CaSrNF [No. 160]; r²SCAN; gap slope with pressure: 54.9 meV/GPa; computed gap slope with log volume: -3.44 eV; computed least direct gap slope with log volume: -3.61 eV; hydrostatic bulk modulus: 62.7 GPa
MnTiTeO6 [P-31c]; r2SCAN+U; electrons per atom (filled shells, Te 5p): 1.2; band centre from the valence band top (filled shells, Te 5p): -6.15 eV; electrons per atom (filled shells, O 2p): 5.0; band centre from the valence band top (filled shells, O 2p): -3.24 eV
Rh₃Ca₃Si₂ [No. 62]; r²SCAN; energy of formation: -0.81 eV per atom
Sr2Ag5In5 [Pmmm]; r²SCAN; colour CIELAB (L*): 85; colour CIELAB (a*): -2; colour CIELAB (b*): 4; colour CIELAB (C*): 4
BiMnMg₁₄ [No. 187]; r²SCAN (remark: metallic, and in good metals electrons carry most of the heat); bulk over shear modulus: 2.06; longitudinal sound speed: 4.93 km/s; transverse sound speed: 2.68 km/s; mean sound speed: 2.99 km/s; Debye temperature: 315 K; minimum lattice thermal conductivity: 0.72 W/(m K)
GaY₃C [No. 74]; r²SCAN; absorption of a small sphere in water (400 to 700 nm): 13 μm²/μm³; absorption of a small sphere in water (700 to 1350 nm): 4.2 μm²/μm³
SnGaPt₂ [No. 11]; r²SCAN; colour CIELAB (L*): 78; colour CIELAB (a*): 2; colour CIELAB (b*): 4; colour CIELAB (C*): 5
Bi₂La₆AsTe₃ [No. 12]; r2SCAN+rVV10; mean Bader charge (La): 1.55 e; mean Bader charge (Bi): -1.61 e; mean Bader charge (As): -1.86 e; mean Bader charge (Te): -1.40 e
PtRb₂H₄ [No. 136]; r²SCAN; bulk over shear modulus: 2.23; longitudinal sound speed: 2.43 km/s; transverse sound speed: 1.29 km/s; mean sound speed: 1.44 km/s; Debye temperature: 156 K; minimum lattice thermal conductivity: 0.37 W/(m K)
YbSi₃ [No. 139]; r²SCAN; interband ε2 (3 eV): 22; interband ε2 (5 eV): 9.3
Mg2Co3P [R-3m]; r²SCAN; interband ε2 (3 eV): 9.7; interband ε2 (5 eV): 7.5
GaZn₃Mg₂ [No. 8]; r²SCAN; shear modulus: 31.6 GPa; Young's modulus: 81.8 GPa; Poisson ratio: 0.30; density: 5.08 g/cm³; hydrostatic bulk modulus: 65.3 GPa; universal anisotropy index: 1.2